Simulation summary

With r2SCAN+rVV10, we obtain for a vacuum-separated HfO2 (-111) slab containing 6 cation layers and constructed from the monoclinic structure (space group P21/c) (bare, doped with 1 Al for Hf and 1 interstitial H per 44 Å² cell, dopants in the second cation layer) (remark: this method missed its lab check) a segregation energy E_seg relative to the slab centre (negative = favourable) of -0.264 eV per Al.